Simulation summary

[r2SCAN meta-GGA] LaZn₂Al₃ (space group C2/m, no. 12): permittivity at 633 nm (ε1) = -7.0, permittivity at 633 nm (ε2) = 31
[r2SCAN meta-GGA] Ni₃Pt (space group Pmmm, no. 47): permittivity at 633 nm (ε1) = -15, permittivity at 633 nm (ε2) = 23
[r2SCAN meta-GGA] Sr₂Pd₃Sn₂ (space group C2/m, no. 12): permittivity at 633 nm (ε1) = -2.8, permittivity at 633 nm (ε2) = 13
[r2SCAN meta-GGA] LaAuGa₃ (space group I4̄m2, no. 119): permittivity at 633 nm (ε1) = 3.0, permittivity at 633 nm (ε2) = 31